Calculated properties

## Mg<sub>3</sub>CdZn<sub>4</sub>O<sub>8</sub> (#6), shear strain of +3% between the [001] and [010] directions
GGA-PBE results
hole mass (harmonic mean over directions): 0.724 m_e
energy relative to the unstrained cell: 1.384 meV/atom
shear stress: 1.166 GPa

## PbTi<sub>2</sub>NbO<sub>6</sub> (#123)
GGA-PBEsol results
density of states within about 0.2 eV of the Fermi level: 0.744 states/eV per atom